First-principles data

TiSeS (P-3m1) was studied in DFT (PBEsol), where its logarithmic mean energy of the phonons that couple equals 15.2 meV, its London penetration depth without defects equals 101 nm, its coherence length without defects equals 555 nm, its spread of the superconducting gap over the Fermi surface equals 84 % and its product of λ and the phonons' mean square energy equals 160 meV².
the thallium copper thorium telluride TlCuThTe$_3$ (Cmcm) was studied in r2SCAN with spin-orbit coupling, where its spin splitting at the valence edge in r2SCAN equals 0.000 meV, its Rashba coefficient of the valence edge in r2SCAN equals 0.00 eV Å, its spin splitting at the conduction edge in r2SCAN equals 0.000 meV, its Rashba coefficient of the conduction edge in r2SCAN equals 0.00 eV Å and its valley splitting of the valence edge in r2SCAN equals 0.000 meV.
the calcium palladium germanide Ca$_2$Pd$_2$Ge (Fdd2) was studied in r2SCAN meta-GGA, where its volume equals 21.4 Å³ per atom.
Cu2HoLiCl6 (No. 31) was studied in r2SCAN meta-GGA, where its largest coupling of a longitudinal thickness vibration equals 1.0 %, its largest longitudinal piezoelectric strain coefficient equals 6.7 pC/N, its largest longitudinal piezoelectric stress coefficient equals 0.17 C/m², its largest transverse coefficient e31,f of a clamped film equals 0.20 C/m², its largest longitudinal piezoelectric voltage coefficient equals 122.7 mV m/N and its largest harvesting figure e31,f²/ε equals 0.8 GPa.